{"compound": "P21/c monoclinic phase of ZrO2 with Ga dopants at 6.25% of cation sites and charge-neutralizing O vacancies at 1.56% of sites", "system": "film constrained in plane to the (001) net of the polar phase, biaxially strained by +1%, own lowest-energy orientation, alloy modeled by one Zr30Ga2O63 SQS", "method": "r²SCAN+rVV10", "mean Born effective charge of Ga [e]": 3.50, "mean Born effective charge of Zr [e]": 5.27, "mean Born effective charge of O [e]": -2.62}
{"compound": "wz-GaN with a cation-site Sc concentration of 41.7%", "system": "(0001) film, -2% biaxial strain, one Ga28Sc20N48 SQS", "method": "r²SCAN+rVV10", "mean Born effective charge of Ga (perpendicular to c) [e]": 2.71, "mean Born effective charge of Ga (along c) [e]": 2.82, "mean Born effective charge of Sc (perpendicular to c) [e]": 3.07, "mean Born effective charge of Sc (along c) [e]": 3.20, "mean Born effective charge of N (perpendicular to c) [e]": -2.86, "mean Born effective charge of N (along c) [e]": -2.98}
{"compound": "wz-GaN with a cation-site In concentration of 33.3%", "system": "cell and ions relaxed to zero stress, single Ga32In16N48 SQS cell", "method": "r²SCAN+rVV10", "mean Born effective charge of Ga (perpendicular to c) [e]": 2.69, "mean Born effective charge of Ga (along c) [e]": 2.82, "mean Born effective charge of In (perpendicular to c) [e]": 2.78, "mean Born effective charge of In (along c) [e]": 2.96, "mean Born effective charge of N (perpendicular to c) [e]": -2.72, "mean Born effective charge of N (along c) [e]": -2.86}
{"compound": "wz-GaN with a cation-site Y concentration of 16.7%", "system": "(0001) film, +3% biaxial strain, one Ga40Y8N48 SQS", "method": "r²SCAN+rVV10", "mean Born effective charge of Ga (perpendicular to c) [e]": 2.72, "mean Born effective charge of Ga (along c) [e]": 2.78, "mean Born effective charge of Y (perpendicular to c) [e]": 3.14, "mean Born effective charge of Y (along c) [e]": 3.61, "mean Born effective charge of N (perpendicular to c) [e]": -2.79, "mean Born effective charge of N (along c) [e]": -2.92}
{"compound": "wurtzite GaN with 12.5% Be on the cation sublattice compensated by V_N on 4.17% of N sites", "system": "cell and ions relaxed to zero stress, single Ga42Be6N46 SQS cell", "method": "r²SCAN+rVV10", "mean Born effective charge of Ga (perpendicular to c) [e]": 2.58, "mean Born effective charge of Ga (along c) [e]": 2.70, "mean Born effective charge of Be (perpendicular to c) [e]": 1.59, "mean Born effective charge of Be (along c) [e]": 1.71, "mean Born effective charge of N (perpendicular to c) [e]": -2.57, "mean Born effective charge of N (along c) [e]": -2.69}
{"compound": "wz-GaN with a cation-site Sc concentration of 33.3%", "system": "cell and ions relaxed to zero stress, single Ga32Sc16N48 SQS cell", "method": "r²SCAN+rVV10", "mean Born effective charge of Ga (perpendicular to c) [e]": 2.71, "mean Born effective charge of Ga (along c) [e]": 2.81, "mean Born effective charge of Sc (perpendicular to c) [e]": 3.03, "mean Born effective charge of Sc (along c) [e]": 3.29, "mean Born effective charge of N (perpendicular to c) [e]": -2.82, "mean Born effective charge of N (along c) [e]": -2.97}
{"compound": "wz-GaN with a cation-site Sc concentration of 50%", "system": "(0001) film, -3% biaxial strain, one Ga24Sc24N48 SQS", "method": "r²SCAN+rVV10", "mean Born effective charge of Ga (perpendicular to c) [e]": 2.72, "mean Born effective charge of Ga (along c) [e]": 2.83, "mean Born effective charge of Sc (perpendicular to c) [e]": 3.08, "mean Born effective charge of Sc (along c) [e]": 3.20, "mean Born effective charge of N (perpendicular to c) [e]": -2.90, "mean Born effective charge of N (along c) [e]": -3.01}
{"compound": "polar orthorhombic (Pca21) Hf0.5Zr0.5O2 with Ga on 6.25% of the cation sites and compensating vacancies on 1.56% of the O sites", "system": "(001) film, +1% biaxial strain, one Hf15Zr15Ga2O63 SQS", "method": "r²SCAN+rVV10", "mean Born effective charge of Ga [e]": 3.47, "mean Born effective charge of Hf [e]": 5.21, "mean Born effective charge of Zr [e]": 5.29, "mean Born effective charge of O [e]": -2.61}